Calculated properties

amorphous SiO2 with 4.1×10¹⁴ OH/cm², reaction OH* + BuPO3H2 → O2P(OH)Bu* + H2O (BuPO3H2 = butylphosphonic acid), 1.45 nm² supercell | ωB97M-V//r2SCAN+rVV10 with a CCSD(T) cluster correction (remark: r2SCAN+rVV10 missed its lab check on barriers; one patch of a glass that a learned potential made; the slab has a lower form) | transition-state level, with the zero of energy at the separated reactants: -0.56 eV
amorphous Al2O3 with 7.2×10¹⁴ OH/cm², reaction [C4H10O3Si]H* + MoO2Cl2 → [C4H10O3Si]MoO2Cl* + HCl at a full inhibitor layer of butyltrihydroxysilane (bound by Si(nBu)(OH)3 + OH* → SiC4H11O3* + H2O; 3.6 per nm²), less one molecule per cell,, 1.11 nm² supercell | ωB97M-V//r2SCAN+rVV10 (remark: not checked against measurements; an unconfirmed saddle; one patch of a glass that a learned potential made; the reference layer relaxed to a lower form; the slab has a lower form) | transition-state level, with the zero of energy at the separated reactants: 0.04 eV | E_a from the adsorbed state: 0.98 eV
amorphous TiO2 with 4.1×10¹⁴ OH/cm², reaction O-H* + MoCl5 → O-MoCl4* + HCl at a full inhibitor layer of acetic acid (bound by AcOH + OH* → C2H3O2* + H2O; 4.1 per nm²), less one molecule per cell,, 1.46 nm² supercell | optB88-vdW//r2SCAN+rVV10 (remark: not checked against measurements; from a constrained structure, not a true saddle; one patch of a glass that a learned potential made) | transition-state level, with the zero of energy at the separated reactants: -1.12 eV | E_a from the adsorbed state: 0.13 eV | inhibitor-induced shift in transition-state energy (inhibited minus uninhibited surface, each at its best site): -0.22 eV
Cu(110) (clean surface), reaction [C4H9S]* + Hf(NMe2)4 → NMe2* + [C4H9S]Hf(NMe2)3 (Hf(NMe2)4 = tetrakis(dimethylamido)hafnium) at a full inhibitor layer of butanethiol (bound by BuSH → C4H9S* + ½ H2; 5.6 per nm²), less one molecule per cell,, 1.08 nm² supercell | r2SCAN+rVV10 (remark: not checked against measurements; a higher saddle may lie on the way; a surface atom is drawn up, over an unknown barrier; an inhibitor lifts off the surface, over an unknown barrier; from a constrained structure, not a true saddle; the true top may be higher) | transition-state level, with the zero of energy at the separated reactants: 1.70 eV | E_a from the adsorbed state: 2.50 eV
amorphous HfO2 with 6.7×10¹⁴ OH/cm², reaction [C2H3O2]* + Hf(OtBu)4 → OtBu* + [C2H3O2]Hf(OtBu)3* (Hf(OtBu)4 = tetrakis(tert-butoxo)hafnium) at a full inhibitor layer of acetic acid (bound by AcOH + OH* → C2H3O2* + H2O; 6.7 per nm²), less one molecule per cell,, 1.19 nm² supercell | r2SCAN+rVV10 (remark: not checked against measurements; from a constrained structure, not a true saddle; one patch of a glass that a learned potential made; other bonds change too) | transition-state level, with the zero of energy at the separated reactants: 0.58 eV
OH-terminated wz-CoO(0001), 5.7 bridge-bonded OH per nm², a model for cobalt's native oxide, reaction Hacac → acac* + H* (by O-H scission; Hacac = acetylacetone (enol)), 1.40 nm² supercell | optB88-vdW//r2SCAN+rVV10 (remark: r2SCAN+rVV10 missed its lab check on barriers; a higher saddle may lie on the way; the saddle may be that of another motion; this method nearly closes the oxide's gap) | transition-state level, with the zero of energy at the separated reactants: -1.40 eV | largest E_a from a path minimum: 0.03 eV
Ru(0001) (clean surface), reaction HfCp(NMe2)3 → C11H22HfN3* + H* (by C-H scission; HfCp(NMe2)3 = (cyclopentadienyl)tris(dimethylamido)hafnium) at a full inhibitor layer of pivalic acid (bound by tBuCOOH → C5H9O2* + ½ H2; 3.8 per nm²), less one molecule per cell,, 1.57 nm² supercell | r2SCAN+rVV10 (remark: not checked against measurements; an unconfirmed saddle; the inhibitors move aside, over an unknown barrier) | transition-state level, with the zero of energy at the separated reactants: 0.08 eV | E_a from the adsorbed state: 0.83 eV | inhibitor-induced shift in transition-state energy (inhibited minus uninhibited surface, each at its best site): 3.13 eV
Zn2SiO4 (amorphous), reaction Zn-O + H2O → Zn-OH + H-O of one molecule with one Zn-O bond, one Zn–O bond (1.93 Å, chosen for a low saddle-point energy), Zn under attack 4-fold coordinated by O, leaving O shared by 1 Si and 2 Zn at 107° and 117° to the bond | r2SCAN+rVV10 (remark: barely checked against measurements; a learned potential made the glass; other bonds change too; probably about 0.2 eV too low, to judge by coupled cluster on molecules; the search is unsure in glasses with a metal; the attacked bond doesn't fully break) | E_TS (vs. free gas + empty glass): -0.83 eV
Co(0001) (clean surface), reaction [C4H9S]* + Hf(NMe2)4 → NMe2* + [C4H9S]Hf(NMe2)3 (Hf(NMe2)4 = tetrakis(dimethylamido)hafnium) at a full inhibitor layer of butanethiol (bound by BuSH → C4H9S* + ½ H2; 6.1 per nm²), 1.47 nm² supercell | r2SCAN+rVV10 (remark: not checked against measurements; a surface atom is drawn up, over an unknown barrier; an inhibitor lifts off the surface, over an unknown barrier; from a constrained structure, not a true saddle) | transition-state level, with the zero of energy at the separated reactants: 3.95 eV | E_a from the adsorbed state: 4.47 eV
GeS2 (amorphous), reaction Ge-S + H2O → Ge-OH + H-S of one molecule with one Ge-S bond, one representative site, d(Ge–S) = 2.26 Å, ∠Ge–S–Ge = 82°, attacked Ge bound to 4 S, leaving S to 2 Ge | rev-vdW-DF2 on r2SCAN+rVV10 geometries (remark: barely checked against measurements; a learned potential made the glass; probably about 0.2 eV too low, to judge by coupled cluster on molecules) | E_TS (vs. free gas + empty glass): 0.76 eV | activation energy relative to the molecule's lowest-energy state next to the bond: 0.77 eV
W(110) (clean surface), reaction [C4H10O3Si]H* + HfCl4 → [C4H10O3Si]HfCl3* + HCl at a full inhibitor layer of butyltrihydroxysilane (bound by Si(nBu)(OH)3 → SiC4H11O3* + ½ H2; 5.4 per nm²), less one molecule per cell,, 1.48 nm² supercell | r2SCAN+rVV10 (remark: not checked against measurements; from a constrained structure, not a true saddle; the reference layer relaxed to a lower form) | transition-state level, with the zero of energy at the separated reactants: 0.16 eV | E_a from the adsorbed state: 0.57 eV
hydroxylated bixbyite In2O3(111), with 3.4 bridging OH per nm², reaction O-H* + MoO2Cl2 → O-MoO2Cl* + HCl (first ligand exchange), 1.78 nm² cell | ωB97M-V//r2SCAN+rVV10 (remark: r2SCAN+rVV10 missed its lab check on barriers) | ΔE‡ measured from the infinitely separated reactants: -1.14 eV | reverse reaction barrier relative to the adsorbed product state: 0.26 eV
bare TiN(100), reaction MoCl5 → MoCl4* + Cl* at a full inhibitor layer of 1,2,4-triazole (bound by triazole → C2H2N3* + ½ H2; 5.6 per nm²), 1.78 nm² cell | r2SCAN+rVV10 (remark: not checked against measurements; its electronic state is in doubt) | transition-state level, with the zero of energy at the separated reactants: 0.35 eV | E_a from the adsorbed state: 1.66 eV | inhibitor-induced shift in transition-state energy (inhibited minus uninhibited surface, each at its best site): 5.98 eV | reaction energy from the separated reactants to the adsorbed products: -1.40 eV
Si2N2O (amorphous), reaction Si-N + H2O → Si-OH + H-N of one molecule with one Si-N bond, site-averaged over 3 representative bonds | r2SCAN on r2SCAN+rVV10 geometries (remark: barely checked against measurements; a learned potential made the glass; probably about 0.2 eV too low, to judge by coupled cluster on molecules; at some sites the attacked bond doesn't fully break) | E_TS (vs. free gas + empty glass): 2.55 eV
B- and P-doped silica glass with B:P:Si = 3:2:14 (simulated as Si28B6P4O75), reaction B-O + HCl → B-Cl + H-O of one molecule with one B-O bond, at a representative 1.35 Å B–O bond, attacked B coordinated by 3 O, leaving O by 1 B and 1 Si, B–O–Si angle 142° | r2SCAN on r2SCAN+rVV10 geometries (remark: barely checked against measurements; the glass is a bond-switching model; probably about 0.2 eV too low, to judge by coupled cluster on molecules; the highest of 2 saddles) | E_TS (vs. free gas + empty glass): 1.69 eV | activation energy relative to the molecule's lowest-energy state next to the bond: 1.59 eV
hydroxylated (-111) surface of monoclinic ZrO2, with 4.5 bridging OH groups per nm², reaction O-H* + Ru(tmm)(CO)3 → O-Ru(CO)3(tmm·H)* (Ru(tmm)(CO)3 = tricarbonyl(trimethylenemethane)ruthenium) at a full inhibitor layer of butanethiol (bound by BuSH + OH* → C4H9S* + H2O; 3.0 per nm²), less one molecule per cell,, 1.33 nm² supercell | HSE06-D3(BJ)//r2SCAN+rVV10 (remark: not checked against measurements; an unconfirmed saddle) | transition-state level, with the zero of energy at the separated reactants: 0.59 eV | E_a from the adsorbed state: 1.64 eV | inhibitor-induced shift in transition-state energy (inhibited minus uninhibited surface, each at its best site): 0.41 eV
porous OSG low-k dielectric (SiCOH) with Si:CH3 = 3:2 (represented by Si27C18O45H54), reaction Si-CH3 + HCl → Si-Cl + CH4 of one molecule with one Si-CH3 bond, site selected as typical, Si–C distance 1.83 Å, first shell of 3 O and 1 C for the attacked Si, 3 H and 1 Si for the leaving C, Si–C–neighbor angles 110°, 111°, 111° | r2SCAN on r2SCAN+rVV10 geometries (remark: barely checked against measurements; the glass is a bond-switching model; probably about 0.2 eV too low, to judge by coupled cluster on molecules) | E_TS (vs. free gas + empty glass): 1.82 eV | activation energy relative to the molecule's lowest-energy state next to the bond: 2.08 eV
amorphous WO3 with 4.1 OH per nm² (a model of tungsten's native oxide), reaction Ru(PhEt)(Et-chd) → Ru(PhEt)* + Et-chd (Ru(PhEt)(Et-chd) = (1-ethyl-1,4-cyclohexadiene)(ethylbenzene)ruthenium), 1.46 nm² cell | optB88-vdW//r2SCAN+rVV10 (remark: r2SCAN+rVV10 missed its lab check on barriers; a lower path may exist; from a constrained structure, not a true saddle; may be too low, as electrons probably enter the slab's coarsely sampled conduction band; one patch of a glass that a learned potential made) | transition-state level, with the zero of energy at the separated reactants: -0.47 eV
Mo(110) (clean surface), reaction Mo(PhEt)2 → C16H19Mo* + H* (by C-H scission; Mo(PhEt)2 = bis(ethylbenzene)molybdenum) at a full inhibitor layer of acetic acid (bound by AcOH → C2H3O* + O* + ½ H2; 3.9 per nm²), 1.54 nm² supercell | r2SCAN+rVV10 (remark: not checked against measurements) | transition-state level, with the zero of energy at the separated reactants: 1.55 eV | E_a from the adsorbed state: 2.82 eV | inhibitor-induced shift in transition-state energy (inhibited minus uninhibited surface, each at its best site): 5.07 eV | reaction energy from the separated reactants to the adsorbed products: 0.60 eV
a-SiN:H with 20 at.% H (Si44N62H26 model), reaction Si-N + H2 → Si-H + H-N of one molecule with one Si-N bond, at a typical 1.71 Å bond making Si–N–Si angles of 117° and 126°, target Si bonded to 4 N, leaving N to 3 Si | rev-vdW-DF2 on r2SCAN+rVV10 geometries (remark: barely checked against measurements; the glass is a bond-switching model; probably about 0.2 eV too low, to judge by coupled cluster on molecules; the attacked bond doesn't fully break) | E_TS (vs. free gas + empty glass): 2.61 eV | activation energy relative to the molecule's lowest-energy state next to the bond: 2.48 eV
β-Si3N4(0001) with 6.0 OH and 6.0 NH per nm², reaction O-H* + MoO2Cl2 → O-MoO2Cl* + HCl at a full inhibitor layer of (dimethylamino)trimethylsilane (bound by SiMe3(NMe2) + H* → SiC3H9* + C2H7N; 2.0 per nm²), less one molecule per cell,, 1.50 nm² cell | r2SCAN+rVV10 (remark: not checked against measurements; the slab has a lower form) | transition-state level, with the zero of energy at the separated reactants: -0.04 eV | E_a from the adsorbed state: 0.72 eV | reaction energy from the separated reactants to the adsorbed products: -0.36 eV | reaction energy from the separated reactants to the separated products: -0.07 eV
Ga2O3 (amorphous), reaction Ga-O + H2O → Ga-OH + H-O of one molecule with one Ga-O bond, at a typical 1.82 Å bond making Ga–O–Ga angles of 119° and 133°, target Ga bonded to 4 O, leaving O to 3 Ga | rev-vdW-DF2 on r2SCAN+rVV10 geometries (remark: barely checked against measurements; a learned potential made the glass; other bonds change too; probably about 0.2 eV too low, to judge by coupled cluster on molecules; the search is unsure in glasses with a metal; the attacked bond doesn't fully break) | E_TS (vs. free gas + empty glass): 1.36 eV | activation energy relative to the molecule's lowest-energy state next to the bond: 2.02 eV
amorphous Ta2O5 with 4.7×10¹⁴ OH/cm², reaction O-H* + HfCl4 → O-HfCl3* + HCl at a full inhibitor layer of trimethoxy(propyl)silane (bound by Si(nPr)(OMe)3 + H* → SiC5H13O2* + CH4O; 1.6 per nm²), less one molecule per cell,, 1.27 nm² supercell | HSE06-D3(BJ)//r2SCAN+rVV10 (remark: not checked against measurements; one patch of a glass that a learned potential made; the slab has a lower form) | transition-state level, with the zero of energy at the separated reactants: -1.26 eV | E_a from the adsorbed state: 0.68 eV | inhibitor-induced shift in transition-state energy (inhibited minus uninhibited surface, each at its best site): 0.30 eV | reaction energy from the separated reactants to the separated products: -1.69 eV
bare WC(0001), ending in W, reaction SiMe3(NMe2) → C5H14NSi* + H* (by C-H scission; SiMe3(NMe2) = (dimethylamino)trimethylsilane), 0.88 nm² supercell | rev-vdW-DF2//r2SCAN+rVV10 (remark: r2SCAN+rVV10 missed its lab check on barriers) | transition-state level, with the zero of energy at the separated reactants: -0.84 eV